When PdPtNa₄ (No. 166) is calculated with GGA-PBEsol (remark: without LO-TO splitting), the highest zone-center phonon is 179 cm⁻¹.